Within GGA-PBEsol, PbHg2ZnTe3S (space group Pmm2) is found to have a calculated bandgap of 0.3 eV.
Within r2SCAN+SOC, In5AlAs2Sb4 (space group P3m1, no. 156) (remark: doubtful: so small a gap may close between the k-points) is found to have a calculated bandgap of 0.0 eV.
Within TPSSh, InAl2PAs2 (space group Imm2, no. 44) (under 2 GPa pressure) is found to have a calculated bandgap of 2.1 eV.
KNaLi2Te2 (space group P4mm, no. 99) was studied in r2SCAN+D3(BJ), where its calculated bandgap equals 2.7 eV.
Within evGW@r2SCAN, Ba2GaVO6 (space group Fm-3m) is found to have a calculated bandgap of 3.7 eV.
Y2HfTi3Ir4 (space group C222, no. 21) (uniaxially strained by -1.6% along [100]) was studied in HSE06 hybrid DFT, where its calculated bandgap equals 0.0 eV.
Within HISS, InCl2Br (space group C2/m, no. 12) is found to have a calculated bandgap of 4.9 eV.
HgCd3SSe3 (space group Cm, no. 8) was studied in HSE06 hybrid DFT, where its calculated bandgap equals 1.1 eV.
Within HSE06 hybrid DFT, LaMg6In2 (space group P4/mmm) is found to have a calculated bandgap of 0.0 eV.
BeZn3STe3 (space group R3m, no. 160) was studied in r2SCAN+D3(BJ)-ATM, where its calculated bandgap equals 1.7 eV.
AgTlSnCl5F (space group P1) was studied in DFT-LDA, where its calculated bandgap equals 2.1 eV.
Within r2SCAN meta-GGA, SrNbOsGa (space group F-43m, no. 216) is found to have a calculated bandgap of 0.5 eV.
Within DD-r2SCANH+SOC, Ca2Y2AgAuSe2Te4 (space group Amm2, no. 38) is found to have a calculated bandgap of 1.6 eV.
LaYV2O8 (space group I-4, no. 82) ((100) in-plane biaxial strain of -2%) was studied in mBEEF, where its calculated bandgap equals 3.1 eV.
ZnO (space group P3m1, no. 156) ((0001) in-plane biaxial strain of +2.4%) was studied in GLLB-SC, where its calculated bandgap equals 2.2 eV. Experiment gives unstrained ZnO (P63mc) a band gap of 3.2 eV (bulk).
Within OFR2, Ti3Al (space group P63/mmc) is found to have a calculated bandgap of 0.0 eV. Measurements on it find a band gap of 0 eV (metallic, no gap).